Relaxed structures from a DFT study of these cases:
- an O vacancy with added 2 H near the interface of La-doped HfO2/SiO2 on Si(001)
- an O vacancy near the interface of La-doped HfO2/SiO2 on Si(001)

They can include metastable forms and reference structures, such as a clean host or a free molecule. Learned potentials proposed many of the starting structures, and made any amorphous part.

A periodic cell (H6Hf29La4O127Si122, charge +2), relaxed in r2SCAN:
288
Lattice="10.8885 0 0 0 10.8885 0 -0.2157 0.2866 38.3443" pbc="T T T"
Si 7.369 1.464 0.154
Si 6.422 6.542 0.317
Si 3.576 9.444 0.314
Si 9.267 3.923 0.49
Si 1.681 6.98 0.496
Si 9.985 10.008 0.5
Si 0.72 0.928 0.619
Si 4.307 4.292 0.55
Si 5.56 2.587 1.522
Si 5.344 8.284 1.52
Si 8.022 5.473 1.703
Si 0.008 8.174 1.66
Si 8.276 0.05 1.792
Si 10.783 2.745 1.831
Si 2.528 10.897 1.793
Si 2.804 5.49 1.887
Si 4.06 1.386 2.955
Si 9.455 6.845 2.99
Si 6.752 9.562 2.957
Si 6.751 4.026 3.053
Si 1.333 4.114 3.096
Si 4.114 6.955 3.121
Si 9.463 1.446 3.249
Si 1.276 9.501 3.177
Si 2.721 2.74 4.395
Si 5.427 5.474 4.401
Si 10.82 5.495 4.392
Si 8.105 8.205 4.362
Si 5.39 10.913 4.354
Si 8.078 2.786 4.531
Si 2.689 8.203 4.503
Si 10.837 10.913 4.506
Si 1.356 1.393 5.801
Si 6.706 1.378 5.798
Si 4.034 4.136 5.761
Si 9.487 4.156 5.807
Si 1.295 6.827 5.796
Si 6.793 6.829 5.768
Si 9.441 9.548 5.786
Si 4.06 9.589 5.795
Si -0.035 2.774 7.132
Si 5.37 2.774 7.142
Si 2.665 5.467 7.137
Si 5.415 8.197 7.124
Si 10.828 8.211 7.139
Si 8.098 10.914 7.137
Si 8.139 5.504 7.17
Si 2.705 10.93 7.171
Si 4.029 1.425 8.528
Si 9.468 1.403 8.477
Si 1.315 4.122 8.509
Si 6.752 4.127 8.499
Si 4.035 6.842 8.482
Si 9.491 6.867 8.523
Si 1.315 9.565 8.506
Si 6.756 9.563 8.505
Si -0.031 0.08 9.843
Si 8.089 2.739 9.854
Si 2.649 2.762 9.88
Si -0.028 5.505 9.856
Si 5.391 5.492 9.859
Si 2.675 8.186 9.862
Si 8.118 8.218 9.866
Si 5.418 10.956 9.852
Si 9.484 4.112 11.146
Si 4.021 4.118 11.209
Si 6.758 6.854 11.222
Si 4.05 9.593 11.166
Si 9.481 9.62 11.172
Si 1.302 1.424 11.272
Si 6.724 1.417 11.287
Si 1.332 6.823 11.262
Si 8.123 5.418 12.505
Si -0.043 8.279 12.511
Si 5.397 8.265 12.542
Si 5.294 2.773 12.649
Si 10.796 2.825 12.595
Si 2.685 5.407 12.63
Si 2.732 10.935 12.564
Si 8.154 10.951 12.588
Si 9.494 6.837 13.762
Si 6.728 4.135 13.927
Si 4.062 6.862 13.868
Si 1.338 9.62 13.892
Si 6.77 9.612 13.934
Si 9.46 1.465 13.977
Si 3.931 1.409 14.103
Si 1.306 4.051 14.075
Si 0.345 0.458 15.113
Si 0.236 5.852 15.122
Si 7.919 7.922 15.082
Si 5.64 5.776 15.203
Si 2.507 8.021 15.156
Si 5.643 0.294 15.291
Si 7.822 2.57 15.29
Si 2.018 2.171 15.425
O 1.364 6.939 15.625
O 6.775 6.899 15.667
O 6.735 1.426 15.79
H 5.015 5.221 16.433
O 8.803 8.423 16.385
H -0.062 10.858 16.45
O 8.379 3.326 16.65
O 10.419 5.459 16.555
O 3.211 8.53 16.569
O 5.071 10.467 16.67
O 2.106 2.348 17.119
Si 3.824 9.762 17.386
O 2.662 10.793 17.764
O 7.228 5.349 18.033
Si 8.888 8.372 17.964
Si 8.155 4.009 18.078
Si 10.488 5.702 18.115
Si 1.961 1.25 18.314
O 9.405 9.801 18.478
O 0.404 0.873 18.648
O 9.917 7.196 18.558
O 7.471 7.977 18.649
O 9.568 4.521 18.752
O 1.087 5.67 18.756
O 4.353 9.209 18.856
O 7.44 2.933 19.033
Si 6.897 6.511 19.113
O 5.27 6.684 19.183
Si 10.285 10.772 19.421
O 5.621 1.144 19.819
O 2.632 1.642 19.76
Si 4.345 7.857 19.779
Si 2.018 5.86 20.038
O 3.123 4.693 20.112
O 2.846 7.261 20.053
Si 6.489 2.424 20.206
O 0.246 9.669 20.326
O 9.34 0.727 20.395
O 7.545 6.191 20.554
O 5.533 3.709 20.663
Hf 4.646 10.698 20.925
O 2.792 9.883 21.025
O 5.095 8.525 21.081
O 0.614 3.219 21.259
Si 4.196 4.401 21.283
H 9.617 4.954 21.393
O 1.003 5.814 21.372
La 9.795 7.592 21.363
O 7.408 2.279 21.554
O 8.4 9.322 21.608
Si 1.306 9.912 21.573
Hf 2.157 2.049 21.661
Si 0.06 4.531 21.946
Hf 8.305 0.466 22.033
O 4.794 5.706 22.043
O 6.262 10.637 22.165
O 1.01 0.472 22.267
O 3.913 1.009 22.318
O 3.422 3.528 22.386
La 7.184 4.68 22.427
Hf 6.671 8.632 22.445
O 0.863 8.747 22.576
H 2.308 7.419 22.714
O 7.66 6.964 22.99
O 9.536 0.742 23.5
O 10.66 4.323 23.5
O 2.514 7.126 23.614
O 10.056 7.313 23.621
Hf 4.455 6.486 23.913
O 5.228 8.25 23.944
O 2.015 2.071 23.977
O 5.772 2.711 24.021
Hf 4.048 1.759 24.218
O 7.498 9.334 24.233
Hf 0.39 0.986 24.449
O 6.107 5.305 24.396
Hf 0.726 8.137 24.632
Hf 8.472 7.508 24.846
O 1.268 10.161 25.018
O 4.324 10.878 25.133
O 0.731 6.17 25.367
Hf 10.622 4.444 25.529
O 8.867 5.615 25.606
Hf 5.961 9.624 25.553
O 10.375 2.342 25.683
Hf 5.986 3.766 25.746
O 4.006 6.001 25.773
O 9.838 8.609 25.889
O 4.267 2.741 26.197
O 2.018 8.084 26.298
O 7.642 2.988 26.391
O 7.03 7.878 26.422
Hf 2.778 9.974 26.588
O 4.529 8.718 26.684
O 1.421 4.186 26.777
Hf 2.199 6.082 26.781
O 6.982 10.676 26.91
O 1.893 0.942 27.02
O 6.342 5.236 27.203
Hf 9.164 2.125 27.445
Hf 5.279 6.959 27.353
O 9.805 11.089 27.533
O 9.837 4.216 27.561
Hf 8.297 5.544 27.638
Hf 8.921 9.185 27.778
Hf 3.357 2.012 27.912
O 4.229 10.966 27.96
O 9.022 7.216 28.21
O 3.729 5.984 28.257
O 0.995 6.235 28.428
O 1.856 9.623 28.442
Hf 6.232 0.383 28.705
O -0.105 2.265 28.768
Hf 0.744 4.139 28.851
Hf 0.503 0.315 28.984
O 7.703 1.888 28.984
O 2.564 3.416 29.117
O 5.14 2.164 29.163
O 5.77 7.287 29.241
O 10.388 9.307 29.237
O 7.595 9.728 29.272
O 8.021 4.827 29.531
Hf 1.081 7.885 29.636
O 2.399 0.957 29.662
O 3.156 7.991 29.88
Hf 3.289 10.027 30.055
Hf 4.092 6.166 30.232
O 5.302 10.186 30.198
Hf 6.763 3.35 30.254
O 5.149 4.468 30.556
O -0.074 4.639 30.694
Hf 6.517 8.577 30.682
O 2.225 5.578 30.816
O 10.664 7.215 30.932
O 8.132 7.525 30.87
O -0.074 0.57 31
Hf 9.118 5.84 31.09
O 1.448 9.286 31.186
La 3.631 2.339 31.261
O 6.16 1.999 31.703
O 1.188 2.875 31.723
O 5.127 7.384 31.729
La 9.768 9.131 31.831
O 7.901 4.191 31.948
Si 1.368 4.609 31.861
O 3.373 10.836 31.921
Si 0.075 1.731 32.126
O 9.457 2.244 32.328
O 7.277 9.529 32.475
O 2.927 4.217 32.671
O 9.264 6.47 33.033
Hf 2.275 9.635 33.109
Si 8.541 3.285 33.157
O 0.676 5.243 33.161
Si 6.067 1.917 33.337
Si 4.636 7.385 33.305
O 3.098 7.862 33.303
O 0.579 1.196 33.59
O 4.861 2.995 33.647
O 4.816 5.819 33.738
O 5.785 0.399 33.801
O 0.254 9.642 33.824
Si 4.007 4.407 33.868
Si 6.499 9.803 33.898
O 7.421 2.481 33.989
Si 10.192 5.553 33.971
O 5.502 8.518 34.078
O 9.419 4.133 34.185
O 3.065 10.566 34.643
Si 0.035 11.013 34.736
O 9.416 0.499 35.184
O 7.414 9.834 35.231
O 3.363 4.417 35.311
O 10.553 6.157 35.395
Si 2.616 0.354 36.026
O 2.759 1.97 35.968
O 0.989 10.952 36.032
Si 8.272 10.792 36.236
O 0.996 4.025 36.309
Si 2.535 3.516 36.369
Si 0.152 5.358 36.724
O 7.278 0.95 37.009
O 9.116 9.956 37.336
O 3.462 10.609 37.253
H 6.837 7.338 37.415
O 9.738 4.931 37.545
O 1.041 6.415 37.52
H 0.871 1.75 37.641
O 3.15 3.812 37.806
O 8.054 3.075 38.196
O 5.086 5.691 38.193
O 2.435 8.444 38.242

A periodic cell (H6Hf29La4O127Si122, charge +4), relaxed in r2SCAN:
288
Lattice="10.8885 0 0 0 10.8885 0 -0.2157 0.2866 38.3443" pbc="T T T"
Si 7.352 1.477 0.177
Si 6.473 6.576 0.342
Si 3.579 9.44 0.371
Si 9.25 3.929 0.504
Si 4.348 4.322 0.482
Si 1.685 6.991 0.508
Si 9.986 10.01 0.508
Si 0.735 0.916 0.646
Si 5.542 2.596 1.511
Si 5.36 8.284 1.546
Si 8.029 5.472 1.739
Si 0.007 8.174 1.671
Si 8.275 0.05 1.796
Si 10.789 2.747 1.824
Si 2.524 10.884 1.844
Si 2.82 5.471 1.852
Si 4.07 1.383 2.963
Si 9.472 6.837 3.006
Si 6.767 9.559 2.972
Si 6.744 4.015 3.058
Si 1.353 4.105 3.082
Si 4.122 6.928 3.113
Si 9.475 1.441 3.246
Si 1.271 9.48 3.204
Si 2.729 2.732 4.398
Si 5.431 5.46 4.412
Si 10.845 5.483 4.391
Si 8.118 8.196 4.372
Si 5.405 10.91 4.36
Si 8.084 2.772 4.53
Si 2.7 8.175 4.506
Si 10.839 10.904 4.519
Si 1.369 1.381 5.8
Si 6.722 1.364 5.803
Si 4.043 4.12 5.767
Si 9.505 4.14 5.796
Si 1.311 6.804 5.802
Si 6.806 6.815 5.768
Si 9.45 9.534 5.795
Si 4.074 9.571 5.786
Si -0.021 2.758 7.131
Si 5.383 2.756 7.143
Si 2.679 5.447 7.146
Si 5.428 8.184 7.122
Si 10.842 8.192 7.139
Si 8.107 10.896 7.145
Si 8.158 5.485 7.163
Si 2.721 10.912 7.164
Si 4.047 1.401 8.524
Si 9.485 1.383 8.471
Si 1.332 4.098 8.513
Si 6.773 4.107 8.488
Si 4.054 6.824 8.477
Si 9.509 6.843 8.519
Si 1.336 9.542 8.496
Si 6.769 9.543 8.509
Si 8.105 2.717 9.845
Si 5.415 5.471 9.845
Si -0.01 10.945 9.828
Si 2.672 2.737 9.881
Si -0.008 5.483 9.857
Si 2.695 8.166 9.856
Si 8.133 8.189 9.862
Si 5.432 10.936 9.856
Si 9.501 4.085 11.134
Si 4.058 4.096 11.198
Si 6.773 6.823 11.216
Si 4.065 9.567 11.165
Si 9.507 9.591 11.15
Si 1.321 1.39 11.258
Si 6.744 1.398 11.282
Si 1.363 6.798 11.256
Si 8.138 5.385 12.496
Si 5.41 8.23 12.536
Si -0.019 8.252 12.494
Si 10.815 2.791 12.57
Si 2.731 5.385 12.62
Si 2.743 10.905 12.562
Si 8.18 10.919 12.56
Si 5.327 2.763 12.654
Si 9.52 6.803 13.733
Si 9.486 1.423 13.948
Si 4.096 6.833 13.891
Si 1.353 9.579 13.891
Si 6.797 9.58 13.902
Si 1.343 4.014 14.028
Si 6.769 4.114 13.954
Si 3.948 1.393 14.083
Si 7.959 7.902 15.049
Si 0.36 0.421 15.103
Si 0.264 5.797 15.067
Si 5.668 0.271 15.232
Si 5.695 5.766 15.228
Si 2.506 7.975 15.16
Si 7.866 2.509 15.278
Si 2.018 2.137 15.394
O 1.361 6.891 15.64
O 6.844 6.883 15.714
O 6.759 1.384 15.77
O 8.892 8.44 16.332
H 5.077 5.226 16.469
O 10.44 5.312 16.483
H -0.029 10.875 16.471
O 3.184 8.514 16.589
O 5.083 10.443 16.608
O 8.459 3.163 16.688
O 2.03 2.307 17.11
Si 3.849 9.755 17.338
O 2.73 10.791 17.826
Si 9.022 8.262 17.884
Si 10.603 5.553 18.029
Si 8.286 3.844 18.109
O 7.312 5.158 18.077
Si 1.963 1.228 18.312
O 10.048 7.068 18.467
O 1.217 5.514 18.625
O 7.626 7.842 18.604
O 9.547 9.609 18.586
O 0.455 0.757 18.782
O 9.691 4.417 18.757
O 4.464 9.206 18.795
Si 7.002 6.401 19.046
O 5.391 6.625 19.107
O 7.684 2.764 19.157
Si 10.328 10.66 19.525
Si 4.427 7.799 19.626
O 2.629 1.731 19.729
O 5.627 1.105 19.82
O 2.919 7.245 19.784
Si 2.084 5.869 19.912
Si 6.553 2.344 20.201
O 3.16 4.697 20.195
O 9.281 0.586 20.427
O 5.705 3.746 20.453
O 7.683 6.153 20.518
O 0.201 9.584 20.572
Hf 4.643 10.582 20.828
O 2.75 9.903 20.945
O 5.07 8.444 20.992
La 9.712 7.523 21.061
Si 4.382 4.361 21.188
O 0.998 6.024 21.188
Hf 2.317 2.034 21.644
O 7.287 2.138 21.682
O 8.311 9.127 21.688
Si 1.366 9.889 21.721
O 1.098 3.537 21.827
O 5.006 5.674 21.918
Hf 8.246 0.262 22.044
O 6.205 10.48 22.128
O 1.045 0.52 22.284
O 3.86 3.314 22.293
La 7.332 4.692 22.327
O 3.924 0.831 22.35
Si 1.108 4.981 22.518
Hf 6.478 8.465 22.486
O 1.158 8.816 22.895
O 7.541 6.849 23.121
H 6.398 2.092 23.269
O 2.403 5.542 23.325
O 10.628 4.933 23.428
O 9.484 0.602 23.502
H 10.236 6.421 23.577
O 9.986 7.399 23.558
Hf 4.29 6.134 23.829
O 4.966 7.995 23.867
O 2.103 2.068 24.029
Hf 4.005 1.548 24.223
O 5.995 2.164 24.159
O 5.893 4.907 24.254
O 7.275 9.256 24.251
Hf 0.335 1.09 24.355
Hf 0.507 8.425 24.803
Hf 8.295 7.526 24.909
O 4.161 10.667 25.099
O 1.066 10.379 25.231
O 0.569 6.406 25.429
O 10.388 2.497 25.563
Hf 10.59 4.569 25.557
O 8.768 5.623 25.576
Hf 5.804 9.457 25.637
Hf 6.034 3.659 25.788
O 3.961 6.006 25.796
O 9.646 8.747 25.857
O 4.319 2.643 26.121
O 2.051 8.213 26.098
O 6.721 7.607 26.21
O 7.743 2.989 26.37
O 1.404 4.333 26.731
Hf 2.14 6.219 26.729
Hf 2.77 10.039 26.68
O 4.43 8.648 26.893
O 7.017 10.369 26.979
O 1.903 0.977 27.19
O 6.261 5.089 27.226
Hf 5.157 6.84 27.42
Hf 9.238 2.21 27.503
O 9.847 0.298 27.556
O 9.854 4.331 27.566
Hf 8.218 5.545 27.64
O 4.386 11.065 27.723
Hf 3.443 2.032 27.927
Hf 8.895 9.333 27.887
O 8.76 7.334 28.042
O 3.564 5.969 28.311
O 0.871 6.388 28.323
O 1.911 9.594 28.528
Hf 6.214 0.329 28.713
O -0.013 2.372 28.76
O 7.728 1.882 28.928
Hf 0.829 4.288 28.887
Hf 0.578 0.395 28.988
O 2.592 3.399 29.109
O 5.181 2.128 29.187
O 5.686 7.182 29.309
O 10.413 9.357 29.252
O 7.61 9.78 29.42
O 8.004 4.834 29.52
O 2.552 0.908 29.69
Hf 1.051 7.869 29.705
O 3.095 7.909 30.051
O 5.21 10.112 30.131
Hf 6.783 3.315 30.251
Hf 4.023 6.09 30.327
Hf 3.201 9.947 30.288
O 5.177 4.437 30.489
O 1.985 5.5 30.531
O 10.71 4.549 30.722
Hf 6.458 8.526 30.732
O 10.58 7.183 30.912
O 8.074 7.483 30.875
O 0.041 0.647 30.978
Hf 9.065 5.798 31.139
La 3.654 2.333 31.273
O 1.385 9.247 31.311
O 6.152 1.992 31.713
Si 1.309 4.633 31.801
O 5.089 7.336 31.803
O 1.245 2.914 31.864
O 7.911 4.136 31.944
La 9.716 9.09 31.911
O 3.323 10.807 32.069
Si 0.114 1.733 32.179
O 9.464 2.169 32.367
O 3.079 4.53 32.387
O 7.201 9.512 32.484
O 0.718 5.325 33.115
O 9.261 6.469 33.06
Si 8.561 3.248 33.17
Hf 2.21 9.601 33.273
Si 6.042 1.953 33.355
Si 4.61 7.392 33.392
O 3.059 7.828 33.363
O 0.605 1.134 33.616
O 4.806 3.041 33.588
O 5.755 0.437 33.814
Si 3.967 4.476 33.787
O 4.836 5.847 33.881
O 0.171 9.613 33.902
Si 6.458 9.833 33.93
O 7.391 2.526 34.007
Si 10.231 5.556 33.973
O 9.499 4.107 34.129
O 5.449 8.563 34.123
O 3.064 10.505 34.752
Si -0.006 11.011 34.8
O 3.035 4.359 35.042
O 9.387 0.557 35.205
O 7.415 9.866 35.222
O 10.59 6.131 35.397
O 2.721 1.961 35.962
Si 2.593 0.351 36.108
O 0.965 10.934 36.075
Si 2.477 3.516 36.315
Si 8.249 10.819 36.264
O 0.934 3.987 36.434
Si 0.124 5.363 36.775
O 7.241 0.96 37.021
O 9.117 9.974 37.33
O 3.456 10.648 37.329
O 1.022 6.439 37.526
H 6.912 7.388 37.456
O 3.313 3.919 37.596
O 9.676 4.987 37.555
H 0.942 1.725 37.68
O 8.051 3.076 38.197
O 5.151 5.73 38.184
O 2.442 8.451 38.248

A periodic cell (H6Hf29La4O127Si122, charge +2), relaxed in r2SCAN:
288
Lattice="10.8885 0 0 0 10.8885 0 -0.2157 0.2866 38.3443" pbc="T T T"
Si 7.361 1.446 0.156
Si 6.421 6.525 0.326
Si 3.558 9.42 0.347
Si 9.269 3.904 0.477
Si 4.311 4.27 0.548
Si 1.682 6.951 0.515
Si 9.986 9.99 0.488
Si 0.729 0.899 0.633
Si 5.548 2.556 1.522
Si 5.334 8.254 1.533
Si 8.021 5.444 1.702
Si -0.006 8.145 1.655
Si 8.268 0.018 1.782
Si 10.775 2.718 1.827
Si 2.511 10.859 1.831
Si 2.804 5.455 1.896
Si 4.053 1.352 2.963
Si 6.745 3.991 3.05
Si 9.447 6.813 2.991
Si 6.747 9.53 2.959
Si 1.327 4.078 3.097
Si 4.109 6.917 3.132
Si 9.454 1.411 3.243
Si 1.252 9.456 3.192
Si 2.705 2.698 4.4
Si 5.417 5.43 4.405
Si 10.807 5.454 4.39
Si 8.09 8.164 4.364
Si 5.379 10.873 4.357
Si 8.063 2.741 4.528
Si 2.671 8.155 4.509
Si 10.814 10.871 4.511
Si 1.338 1.346 5.801
Si 6.691 1.334 5.799
Si 4.019 4.09 5.764
Si 9.473 4.11 5.802
Si 1.277 6.777 5.799
Si 6.779 6.783 5.77
Si 4.043 9.544 5.792
Si 9.421 9.503 5.791
Si 5.348 2.72 7.143
Si 10.831 2.722 7.129
Si 2.642 5.414 7.138
Si 5.39 8.147 7.121
Si 10.805 8.157 7.14
Si 8.071 10.862 7.14
Si 8.12 5.449 7.169
Si 2.682 10.876 7.17
Si 4.006 1.366 8.526
Si 9.442 1.351 8.473
Si 1.292 4.064 8.509
Si 6.73 4.071 8.497
Si 4.01 6.79 8.478
Si 9.468 6.81 8.523
Si 1.292 9.507 8.505
Si 6.728 9.508 8.505
Si 5.362 5.435 9.848
Si 10.825 10.907 9.833
Si 2.622 2.698 9.876
Si 8.058 2.676 9.855
Si -0.056 5.441 9.856
Si 2.648 8.124 9.864
Si 8.085 8.153 9.861
Si 5.386 10.893 9.856
Si 9.451 4.049 11.145
Si 3.999 4.056 11.197
Si 6.722 6.79 11.218
Si 4.02 9.526 11.174
Si 9.444 9.559 11.159
Si 1.267 1.356 11.259
Si 6.689 1.352 11.291
Si 1.305 6.755 11.261
Si 8.078 5.35 12.501
Si 10.802 8.211 12.491
Si 5.264 2.72 12.648
Si 10.756 2.745 12.582
Si 2.659 5.327 12.623
Si 5.363 8.188 12.551
Si 2.688 10.869 12.557
Si 8.111 10.87 12.587
Si 9.444 6.777 13.743
Si 6.705 4.066 13.945
Si 4.035 6.771 13.873
Si 1.291 9.54 13.874
Si 9.417 1.384 13.964
Si 6.732 9.533 13.952
Si 3.881 1.358 14.083
Si 1.27 3.965 14.054
Si 0.29 0.366 15.102
Si 0.18 5.76 15.071
Si 7.887 7.842 15.107
Si 2.447 7.925 15.121
Si 5.616 5.698 15.23
Si 5.584 0.242 15.262
Si 7.797 2.484 15.301
Si 1.946 2.076 15.417
O 1.297 6.852 15.592
O 6.759 6.808 15.712
O 6.686 1.355 15.778
O 8.78 8.326 16.416
H 5.002 5.139 16.464
O 10.339 5.331 16.482
O 3.149 8.446 16.52
H 10.784 10.804 16.462
O 4.945 10.45 16.62
O 8.38 3.184 16.676
O 1.959 2.208 17.119
Si 3.743 9.682 17.342
O 2.541 10.652 17.779
Si 10.561 5.525 18.038
Si 8.952 8.188 17.979
Si 8.272 3.783 18.155
O 7.323 5.109 18.226
Si 1.857 1.119 18.325
O 1.215 5.506 18.509
O 10.007 7.017 18.524
O 9.469 9.586 18.57
O 9.713 4.327 18.738
O 4.367 9.1 18.746
O 0.323 0.74 18.805
O 7.601 7.765 18.766
O 7.707 2.624 19.121
Si 6.989 6.318 19.245
O 5.372 6.534 19.159
Si 4.406 7.733 19.641
Si 10.224 10.607 19.565
O 2.588 1.572 19.71
O 5.674 0.95 19.813
Si 2.048 5.795 19.843
O 2.893 7.172 19.814
O 3.123 4.608 20.039
Si 6.566 2.224 20.183
O 5.66 3.596 20.318
O 9.17 0.433 20.531
O 0.174 9.522 20.523
O 7.659 6.081 20.722
O 5.112 8.424 20.925
Hf 4.63 10.535 20.915
Si 4.351 4.243 21.019
O 0.907 5.87 21.071
O 2.718 9.813 21.055
La 9.665 7.527 21.235
Hf 2.248 1.879 21.64
O 7.256 2.076 21.673
O 0.939 3.347 21.727
Si 1.288 9.785 21.733
O 4.969 5.513 21.818
O 8.236 9.008 21.925
O 3.745 3.227 22.11
Hf 8.114 0.178 22.18
O 6.129 10.352 22.195
O 0.971 0.4 22.336
O 3.938 0.853 22.355
Si 0.923 4.805 22.384
La 7.182 4.467 22.597
Hf 6.235 8.307 22.681
O 0.9 8.655 22.818
O 2.23 5.288 23.208
O 10.478 4.866 23.328
O 4.496 7.736 23.454
O 9.427 0.593 23.576
O 7.112 6.646 23.566
Hf 4.057 5.859 23.658
H 9.915 6.424 23.714
O 9.663 7.38 23.7
O 2.118 2.091 23.982
O 5.2 4.101 24.036
Hf 4.163 1.972 24.113
Hf 0.316 1.12 24.35
O 6.888 9.159 24.414
O 6.236 1.197 24.527
H 6.97 1.821 24.706
Hf 0.387 8.376 24.797
O 1.041 10.363 25.139
O 4.017 11.037 25.07
O 0.788 6.396 25.209
Hf 8.038 7.534 25.218
Hf 10.711 4.599 25.504
O 10.319 2.536 25.572
O 9.094 5.752 25.659
O 4.146 6.047 25.689
O 9.583 8.831 25.818
Hf 5.944 10.353 25.837
Hf 6.034 4.141 25.968
O 4.458 2.773 26.12
O 1.943 8.269 26.159
O 6.757 6.091 26.392
Hf 2.76 10.123 26.435
O 4.479 8.912 26.485
Hf 2.296 6.279 26.646
O 1.533 4.41 26.665
O 7.011 8.639 26.826
O 7.594 3.552 27.031
O 7.426 0.277 27.065
O 2.051 1.042 27.147
Hf 5.324 7.297 27.234
O 9.997 0.375 27.533
O 4.83 0.308 27.575
Hf 9.267 2.283 27.565
O 10.04 4.357 27.587
Hf 8.411 5.554 27.669
Hf 3.661 2.073 27.842
Hf 8.877 9.436 27.769
O 8.964 7.382 27.988
O 3.786 6.25 28.138
O 1.085 6.399 28.317
O 2.069 9.698 28.458
O 0.079 2.414 28.733
Hf 0.977 4.317 28.843
Hf 0.705 0.446 28.888
Hf 6.455 0.567 28.859
O 2.764 3.467 28.945
O 7.954 2.023 29.197
O 5.306 2.253 29.25
O 5.819 7.363 29.186
O 10.516 9.432 29.162
O 7.762 9.903 29.459
O 2.72 0.982 29.633
O 8.069 5.02 29.587
Hf 1.119 7.999 29.569
O 3.141 7.984 30.022
Hf 4.178 6.236 30.119
O 5.308 10.199 30.1
Hf 6.879 3.489 30.296
Hf 3.305 10.033 30.252
O 5.221 4.562 30.57
O 2.268 5.397 30.572
O -0.034 4.683 30.664
Hf 6.57 8.627 30.675
O 0.087 0.683 30.915
O -0.162 7.304 30.874
O 8.203 7.601 30.854
Hf 9.219 5.929 31.136
La 3.743 2.457 31.223
O 1.466 9.363 31.226
O 6.232 2.078 31.716
O 1.272 2.936 31.739
O 5.185 7.413 31.704
La 9.806 9.313 31.672
Si 1.425 4.653 31.804
O 8.01 4.235 31.964
Si 0.16 1.78 32.103
O 3.4 10.877 32.053
O 9.515 2.224 32.314
O 7.283 9.61 32.445
O 3.009 4.371 32.619
O 0.758 5.369 33.081
O 9.312 6.506 33.069
Si 8.642 3.299 33.153
Hf 2.263 9.645 33.182
Si 6.126 2.001 33.349
Si 4.673 7.435 33.278
O 3.123 7.878 33.258
O 0.63 1.216 33.572
O 4.914 3.082 33.639
O 5.832 0.485 33.814
O 4.873 5.895 33.783
O 0.221 9.683 33.809
Si 4.049 4.489 33.859
Si 6.519 9.872 33.877
O 7.489 2.558 33.999
Si 10.289 5.591 33.954
O 5.508 8.598 34.039
O 9.587 4.127 34.137
O 3.101 10.497 34.724
Si 0.034 11.056 34.723
O 9.425 0.564 35.184
O 7.442 9.865 35.204
O 3.352 4.435 35.278
O 10.639 6.152 35.396
O 2.802 1.964 35.947
O 0.989 10.986 36.018
Si 2.622 0.353 36.058
Si 8.287 10.816 36.222
Si 2.561 3.509 36.343
O 1.011 3.986 36.309
Si 0.173 5.322 36.727
O 7.274 0.947 37.006
O 9.134 9.968 37.311
O 3.435 10.627 37.315
H 6.836 7.329 37.427
O 9.738 4.896 37.517
O 1.054 6.36 37.555
H 0.924 1.721 37.667
O 3.178 3.804 37.778
O 8.043 3.06 38.201
O 5.091 5.671 38.199
O 2.425 8.42 38.252
